Q: What does r2SCAN give for YAg₂O₄ (C2/c, #15) (remark: not an altermagnet)?
A: The spin polarisation of a current along its best direction is 0.00 %, the largest altermagnetic splitting is 0.00 eV and the mean altermagnetic splitting is 0.000 eV.

Q: What does r2SCAN give for Li₃YCo₂Zr₂N₆ (Cm, #8) (remark: not an altermagnet)?
A: The spin polarisation of a current along its best direction is 0.00 %, the largest altermagnetic splitting is 0.00 eV and the mean altermagnetic splitting is 0.000 eV.

Q: What does r2SCAN give for Mn₃Co₂ (R-3m, #166) (remark: not an altermagnet)?
A: The spin polarisation of a current along its best direction is 0.00 %, the largest altermagnetic splitting is 0.00 eV and the mean altermagnetic splitting is 0.000 eV.

Task: estimate the r2SCAN+U result for MnVF7 (C2/m) (remark: not an altermagnet).
Answer: spin polarisation of a current along its best direction 0.00 %, largest altermagnetic splitting 0.00 eV and mean altermagnetic splitting 0.000 eV